Simulation summary

PBEsol gives Sr2AlNbO6 [P4/mmm] (remark: doubtful: the cell's symmetry or starting geometry may have kept it from a lower structure) a theoretical Eg of 0.5 eV.
r²SCAN+SOC gives orthorhombic Ir3Ru [Imm2] a near-Fermi-level density of states (DOS, window half-width ≈ 0.4 eV) of 1.054 states/eV per atom.
PBEsol predicts that YHfRuIr [I4/mmm] has a near-Fermi-level density of states (DOS, window half-width ≈ 0.4 eV) of 0.405 states/eV per atom, a G_Hill of 66.60 GPa, an isotropic Young's modulus in the Voigt–Reuss–Hill (VRH) scheme of 176.5 GPa, a maximum zone-centre phonon frequency ω_max of the modelled cell of 219.1 cm⁻¹, an YHfIr2–YHfRu2 mixing energy (P4/mmm endmembers as reference) of -34.91 meV per atom and a Poisson's ratio (Voigt–Reuss–Hill average) of 0.325.
HSE06 predicts that orthorhombic Rh5Ge3 [Cmmm] has a formation energy per atom of -0.6 eV atom⁻¹.
HSE06 predicts that rhombohedral LaCaPtAl [R3m] (remark: doubtful) has a mean carrier speed at the Fermi energy of 2.492 10⁵ m/s.
r2SCAN predicts that trigonal MgCd5S2Te4 [P3m1] (remark: without LO-TO splitting) has a highest phonon wavenumber at q = 0 (without LO–TO splitting) of 363 cm⁻¹.
HSE06 gives LaYSc2Au4Ga4 [C2/m] a theoretical Eg of 0.0 eV.
PET-OMAD-S (machine-learned potential) predicts that InAl3As2Sb2 [R3m] (remark: without LO-TO splitting) has a highest phonon wavenumber at q = 0 (without LO–TO splitting) of 348 cm⁻¹.
PBEsol gives tetragonal Mg3NiPd2 [P4/mmm] a theoretical Eg of 0.0 eV.
AM05 gives Ca2AuO2Br [R-3m] a theoretical Eg of 2.9 eV.
r2SCAN predicts that orthorhombic SrCaHgF6 [Imm2] has a theoretical Eg of 3.7 eV.
HSE06 gives Li2RaSnSe4 [I-42m] a theoretical Eg of 2.7 eV.